Calculated properties

single Mo adatom on S-covered Cu(111) (θ_S = 0.25 ML)
functional: r2SCAN+rVV10
remark: this method missed its lab check on metal adatoms; the added element's arrangement is assumed
adatom adsorption energy E_ads (gas-phase atom as zero, negative if bound): -5.019 eV

single Mo atom adsorbed on W(110)
functional: r2SCAN+rVV10
remark: this method missed its lab check on metal adatoms
adatom adsorption energy E_ads (gas-phase atom as zero, negative if bound): -5.324 eV

isolated Co adatom on Ru(0001) with 25% Al in the top layer
functional: r2SCAN+rVV10
remark: this method missed its lab check on metal adatoms; the slab's magnetism may be an artefact; the added element's arrangement is assumed
adatom adsorption energy E_ads (gas-phase atom as zero, negative if bound): -3.963 eV

isolated Rh adatom on the bare AlN(10-10) surface
functional: PBEsol
remark: the same calculation in r2SCAN+rVV10 missed its lab check on metal adatoms
adatom adsorption energy E_ads (gas-phase atom as zero, negative if bound): -4.083 eV